## I-atom loss on electron ionization of gaseous SiOI2 (products: SiOI⁺ + I + 2 e⁻)
CCSD(T)//ωB97X-D3(BJ) results
remark: not checked against measurements
thermochemical onset at 0 K: 11.29 eV

## gas-phase dissociative ionization e⁻ + InH3(NCMe) → InH2(NCMe) + H⁺ + 2 e⁻, NCMe: acetonitrile
CCSD(T)//ωB97X-D3(BJ) results
remark: not checked against measurements
thermochemical onset at 0 K: 16.75 eV

## gas-phase DEA reaction Ru(O)H2 + e⁻ → RuH2 + O⁻
r²SCAN-D4//ωB97X-D3(BJ) results
remark: not checked against measurements
thermochemical onset at 0 K: 4.01 eV

## appearance of Be⁺ from gas-phase BeF under electron impact (co-products: F + 2 e⁻)
ωB97M-V//ωB97X-D3(BJ) results
remark: not checked against measurements; unsure, as CCSD(T) disagrees
thermochemical onset at 0 K: 14.71 eV